Simulation summary

Within TASK, Hf-site Mg near the a-HfO2/a-SiO2 interface (0.2 Å into the amorphous SiO2 from interface 2, at a site bonded to 7 O) (remark: one site in one model; a metastable level in HSE06; not converged with the cell's size; the same calculation in HSE06 missed its lab check) is found to have a (-1/-2) charge transition level above the VBM of amorphous HfO2 of 0.33 eV. interstitial O near the interface of amorphous HfO2 on amorphous Al2O3 (5.5 Å into the amorphous Al2O3 from interface 1, bonded to 1 Al + 1 O at charge +1, bonded to 3 Al at charge -2) was studied in HSE06 (remark: one site in one model; a metastable level; this method missed its lab check), where its (0/-1) charge transition level above the VBM of amorphous HfO2 equals 1.77 eV, its trap depth below the conduction band of amorphous HfO2, 0/-1 transition equals 3.78 eV, its (0/-1) charge transition level above the VBM of amorphous Al2O3 equals 1.71 eV and its trap depth below the conduction band of amorphous Al2O3, 0/-1 transition equals 3.72 eV. Within HSE06, interstitial-type C defect near the boundary of non-crystalline HfO2 on non-crystalline InGaZn4O7 (4.3 Å into the amorphous HfO2 from interface 1, bonded to 3 O at charge +4, bonded to 1 Hf + 2 O at charge +2) (remark: one site in one model; one charge is only metastable; includes a wider rearrangement of the stack; not converged with the cell's size; this method missed its lab check) is found to have a (+4/+2) charge transition level above the VBM of amorphous HfO2 of 3.08 eV and a trap depth below the conduction band of amorphous HfO2, +4/+2 transition of 2.47 eV.